According to DFT-PBEsol, amorphous Ru54W36C10 (melt-quenched) (remark: a learned potential made the glass) has an electronic DOS N(ε_F) per atom of 0.76 states/(eV atom). According to transition-state theory on HSE06//r2SCAN+rVV10 with r2SCAN+rVV10's prefactor, a single Na adatom on uncoated InP(110) (remark: the same calculation in r2SCAN+rVV10 missed its lab check on barriers) has a single-path hopping rate in the second most favourable direction at 25 °C of 230 s⁻¹, a single-path hopping rate in the second most favourable direction at 100 °C of 25000 s⁻¹, a single-path hopping rate in the second most favourable direction at 250 °C of 5.3e+06 s⁻¹ and a single-path hopping rate in the second most favourable direction at 400 °C of 1e+08 s⁻¹. At the PBEsol on HSE06 geometries level, Au_Si–Bi_Si in diamond cubic elemental silicon (charge +1, spin 3/2, about C3v symmetry, nucleus: Si with 3 Si at 2.34 Å and 1 Au at 2.41 Å, 2.41 Å from the atom with the most spin, mean of 3 alike) (remark: the ground state is unsure; not a gapped ground state in this method; the isotropic part lacks core polarization) shows an A_iso(²⁹Si) of -17.5 MHz and a ²⁹Si anisotropic HFCC A_aniso (A∥ = A_iso + 2A_aniso) of -8.17 MHz. According to DD-PBE0 on HSE06 geometries, Mn on Zr's site in monoclinic ZrO2 (P21/c) (charge +1, spin 2, about C1 symmetry, nucleus: Zr with 7 O at 2.04 to 2.28 Å, 3.14 Å from the atom with the most spin) (remark: not checked against measurements) has a quadrupolar coupling constant of ⁹¹Zr of -21.7 MHz.